compound & symmetry & experimental value & functional & bulk modulus [GPa] \\
\hline
rhombohedral GaAgNi$_8$Zr$_2$ & R3m & - & SevenNet-l3i5 (machine-learned potential) & 194 \\
B3 hafnium nitride & - & HfN (Fm-3m): bulk modulus = 260 GPa & SevenNet-0 (machine-learned potential) & 183 \\
Zr2SiN4 & I-42d & - & PET-MAD-S 1.6 (machine-learned potential) & 181 \\
trigonal AlGaInSb$_3$ & P3m1 & - & PBEsol & 49 \\
Sr3Zr2SnO9 & P4/mmm & - & PBE & 149 \\
simple cubic silicon & - & Si (Fd-3m): bulk modulus = 99 GPa (experimental reference value) & LDA & 109 \\
rhodium & - & bulk modulus = 270.4 GPa (300 K) & GFN1-xTB (tight binding) & 192 \\
hexagonal ZrHf$_2$Y & P$\bar{6}$m2 & - & PBEsol & 86 \\